DFT results

formula	symmetry	theory	bandgap calculated with spin–orbit coupling (SOC) [eV]
tetragonal Ba2RhZn3Sn4	P-4m2	r2SCAN	0.00
PtAuInTe3	Cmcm	r2SCAN+rVV10	0.00
tetragonal Hf2Ni9Zn	P4/mmm	r2SCAN	0.00
hexagonal HfMn6Ge6	P6/mmm	r2SCAN	0.00